DFT results

Ca/Si co-substituted wurtzite AlN with cation-site fractions of 8.33% Ca and 8.33% Si, stress-free, one quasi-random Al40Ca4Si4N48 cell, single domain
functional: HSE06
remark: the same calculation in r2SCAN+rVV10 missed its lab check
piezoelectric constant d33: 6.3 pm/V
piezoelectric constant d31: -2.5 pm/V
piezoelectric constant d15: -3.5 pm/V
piezoelectric constant d33,f of a clamped film (along c): 4.58 pm/V

RuO₂ on O-precovered Ru(0001) (3.9 O/nm²), 1.02 nm² cell
functional: RPBE//rev-vdW-DF2
remark: the same calculation in rev-vdW-DF2 missed its lab check on clean surfaces; the layer rearranges into a higher form than its reference, and a lower one may exist
adsorption energy (negative if bound): -2.99 eV
change in adsorption energy from the clean surface (positive if weaker): 0.55 eV